When NbRuIr$_2$ in P4/mmm is calculated with PET-MAD-S 1.6 (machine-learned potential), the E$_f$ is -0.5 eV atom⁻¹.

When HgAt in F$\bar{4}$3m is calculated with LAK, the cell volume per atom is 52 Å^3/atom.

When L12 PdCu$_3$ in Pm$\bar{3}$m is calculated with hybrid DFT (HSE06), the N(E) within ~0.2 eV of E$_F$ is 0.278 states/eV per atom and the mean magnitude of the group velocity on the Fermi surface is 9.321 10⁵ m/s.

We ran hybrid DFT (HSE06) on rutile SnO$_2$ in P4$_2$/mnm and found that its computed band gap is 2.9 eV. Measurements on it find a band gap of 3.5 eV (n-type electrode).

We ran PET-OMAD-S (machine-learned potential) on Nb$_6$Pt$_3$CuNi$_2$ in C2/m (at p = 10 GPa) and found that its lowest optical-branch frequency at the BZ center (negative for an imaginary mode) is 96.55 cm⁻¹.

When BCl$_3$ in P6$_3$/m is calculated with HSE06+D3, the computed min. direct gap is 6.480 eV.

We ran DFT-LDA on Mn2B2Si in Cmmm and found that its N(E) within ~0.2 eV of E$_F$ is 0.495 states/eV per atom.

We ran DFT (PBEsol) on MgCa$_2$F$_6$ in P$\bar{3}$1m (+3% axial strain along [0001] at fixed cross-section) and found that its computed min. direct gap is 6.721 eV.

We ran PBEsol+SOC on Sc$_2$CrAuC in P4/mmm (at p = 4 GPa) and found that its N(E) within ~0.2 eV of E$_F$ is 0.680 states/eV per atom, its largest single-site spin moment (m$_{max}$) is 1.868 μB and its largest single-atom μ$_{orb}$ (magnitude) is 0.025 μB.

When ZnLuGaSe2STe in P1 is calculated with hybrid DFT (HSE06), the m$_e$* is 0.35 m_e.

When PbZn$_3$Se$_3$Te in P3m1 is calculated with HISS, the m$_e$* is 0.90 m_e.

We ran TM on ordered MgSe$_{0.4}$Te$_{0.6}$ in I$\bar{4}$m2 and found that its cell volume per atom is 30 Å^3/atom.

When Ta$_4$GaZnC$_2$ in P$\bar{6}$m2 is calculated with SOGGA, the cell volume per atom is 14 Å^3/atom.

When Zr2GaN in P63/mmc is calculated with PET-OMAD-S (machine-learned potential), the bulk modulus B is 139 GPa.

We ran BEEF-vdW on cooperite (PtS) ([100] axis strained uniaxially by -1.5%) and found that its lowest optical-branch frequency at the BZ center (negative for an imaginary mode) is 100.4 cm⁻¹.

When Sc$_4$PdAg in Cmmm is calculated with DFT (PBEsol), the E$_f$ is -0.3 eV atom⁻¹.